Relaxed structures from a DFT study of the reaction Sc(MeCp)3* + H* → Sc(MeCp)2* + MeCpH* on Al/Sc-terminated Al3Sc(111) precovered with 6.9 H per nm²

They can include metastable forms and reference structures, such as a clean host or a free molecule. Learned potentials proposed many of the starting structures, and made any amorphous part.

A slab (Al84H14Sc28), relaxed in rev-vdW-DF2 with the first 56 atoms held:
126
Lattice="15.3199 0 0 -7.66 13.2674 0 0 0 30" pbc="T T F"
Sc 0 0 6
Al 7.66 0 6
Al 2.736 0.948 6
Al 10.396 0.948 6
Sc 5.471 1.895 6
Al 13.131 1.895 6
Al 0.547 2.843 6
Al 8.207 2.843 6
Al 3.283 3.791 6
Sc 10.943 3.791 6
Al -1.641 4.738 6
Al 6.019 4.738 6
Sc 1.094 5.686 6
Al 8.754 5.686 6
Al -3.83 6.634 6
Al 3.83 6.634 6
Al -1.094 7.581 6
Sc 6.566 7.581 6
Al 1.641 8.529 6
Al 9.301 8.529 6
Sc -3.283 9.477 6
Al 4.377 9.477 6
Al -0.547 10.424 6
Al 7.113 10.424 6
Al -5.471 11.372 6
Sc 2.189 11.372 6
Al -2.736 12.32 6
Al 4.924 12.32 6
Al 6.019 0.316 8.364
Al 13.678 0.316 8.364
Al 1.094 1.264 8.364
Sc 8.754 1.264 8.364
Al 3.83 2.211 8.364
Al 11.49 2.211 8.364
Sc -1.094 3.159 8.364
Al 6.566 3.159 8.364
Al 1.641 4.107 8.364
Al 9.301 4.107 8.364
Sc 4.377 5.054 8.364
Al 12.037 5.054 8.364
Al -0.547 6.002 8.364
Al 7.113 6.002 8.364
Al 2.189 6.95 8.364
Sc 9.848 6.95 8.364
Al -2.736 7.897 8.364
Al 4.924 7.897 8.364
Sc 0 8.845 8.364
Al 7.66 8.845 8.364
Al -4.924 9.793 8.364
Al 2.736 9.793 8.364
Al -2.189 10.74 8.364
Sc 5.471 10.74 8.364
Al 0.547 11.688 8.364
Al 8.207 11.688 8.364
Sc -4.377 12.636 8.364
Al 3.283 12.636 8.364
Sc 12.039 0.635 10.722
Al -0.54 1.583 10.745
Al 7.122 1.574 10.735
Sc 2.196 2.519 10.729
Al 12.548 3.491 10.736
Al 0.018 4.441 10.737
Sc 7.65 4.415 10.729
Sc -2.189 6.331 10.726
Al 0.565 7.248 10.736
Al -4.382 8.219 10.737
Sc 3.292 8.212 10.715
Al -1.639 9.17 10.739
Sc 8.755 10.104 10.723
Al 3.805 11.068 10.736
Sc -1.095 12.007 10.73
Al 6.586 12.019 10.742
Al 4.372 0.604 10.759
Al 9.834 2.542 10.764
Al 4.925 3.497 10.759
Al 2.744 5.355 10.772
Al 10.37 5.372 10.768
Al 5.49 6.317 10.765
Al 8.208 7.274 10.772
Al 6.026 9.186 10.776
Al 1.084 10.121 10.774
Al -3.839 11.073 10.795
Al -5.993 12.945 10.804
Al 1.63 12.947 10.766
Sc -0.022 0.054 13.138
Al 10.339 0.966 13.108
Sc 5.478 1.886 13.06
Al 13.131 1.939 13.103
Al 0.493 2.874 13.131
Sc 10.929 3.804 13.134
Al -1.639 4.713 13.105
Sc 1.093 5.693 13.136
Al 3.867 6.576 13.126
Al 11.416 6.654 13.126
Al -1.051 7.635 13.142
Sc 6.544 7.623 13.136
Al 1.624 8.543 13.099
Sc -3.269 9.426 13.107
Al 4.393 9.512 13.096
Sc 2.195 11.385 13.139
Al 4.951 12.283 13.132
Al 7.64 0.051 13.249
Al 2.793 0.91 13.216
Al 8.167 2.81 13.238
Al 3.348 3.759 13.205
Al 8.716 5.741 13.217
Al 9.321 8.524 13.235
Al -0.577 10.396 13.214
Al 7.118 10.493 13.205
Al 6.021 4.73 13.281
Al -5.464 11.365 13.27
Al -2.739 12.304 13.283
H 13.529 0.426 14.145
H 1.115 1.439 14.139
H 11.528 2.086 14.135
H 1.662 3.981 14.14
H 12.118 5.184 14.135
H -0.689 6.054 14.148
H 2.317 7.05 14.133
H -2.687 7.729 14.127
H 4.78 8.011 14.136
H 2.761 9.656 14.137
H 3.393 12.759 14.138
H 9.183 4.141 14.167
H 7.681 8.977 14.163
H 0.446 11.711 14.166
